Computed values

Within transition-state theory on ωB97M-V//r2SCAN+rVV10 with a CCSD(T) cluster correction, the etch step (*Si)3Si(OH) + HF(g) → (*Si)3SiF + H2O(g) (HF replacing OH) on Si(111), with one OH on each top Si atom (1.15 nm² cell) (remark: r2SCAN+rVV10 missed its lab check on barriers) is found to have a log10 of the rate of passing over the activation barrier in s⁻¹ per available site, gas reactant at 1 Torr, 25 °C of -3.7, a log10 of the rate of passing over the activation barrier in s⁻¹ per available site, gas reactant at 1 Torr, 250 °C of -1.4, a log10 of the rate of passing over the activation barrier in s⁻¹ per available site, gas reactant at 1 Torr, 600 °C of -0.1, a log10 k (k in s⁻¹) at 25 °C, starting from the adsorbed state of -3.6, a log10 k (k in s⁻¹) at 250 °C, starting from the adsorbed state of 3.3 and a log10 k (k in s⁻¹) at 600 °C, starting from the adsorbed state of 6.9.
An Ag-on-In substitution (AgIn) in GaInZnO4 (R3m) was studied in HSE06, where its distance between Ag and its nearest neighbor O in the -1 charge state equals 2.19 Å, its off-center displacement of Ag (charge state -1) equals 0.03 Å, its distance between Ag and its nearest neighbor O in the -2 charge state equals 2.38 Å and its off-center displacement of Ag (charge state -2) equals 0.18 Å.
Within r2SCAN, a complex of a N-on-O substitution and a P-on-Si substitution (NO–PSi) in α-quartz SiO2 (P3_221) (in its lowest form at each charge) (remark: the supercell may bias an open shell's anisotropy; not checked against measurements) is found to have a sensitivity of the defect formation energy to biaxial tensile strain in the (001) plane, charge state +1, electron chemical potential at the VBM of 37 meV/%, a rate of change of the formation energy with uniaxial-stress tensile strain along [100], q = +1, Fermi energy at the valence band edge, lowest value over orientations of 2 meV/% and a max ∂E_form/∂ε for [100] uniaxial stress, tension positive, maximum taken over orientations, charge state q = +1, εF = VBM of 33 meV/%.
A surface Ru atom (bonded to 2 H and 9 Ru, and to N of the adsorbate; 0.1 Å above the adsorbate-free surface's top heavy atom; one of 2 alike) beside reacted NH (turned into NH2 (with H from the slab, on Ru)) on H/Ru(0001) (1 ML, fcc hollow) (coverage 0.99 per nm²) was studied in RPBE ΔSCF on r2SCAN+rVV10 geometries (remark: other products may be lower), where its Fermi-referenced Ru 3d5/2 XPS binding energy calibrated to a single measured peak equals 280.04 eV and its ΔBE(Ru 3d5/2) vs. the substrate peak equals 0.05 eV.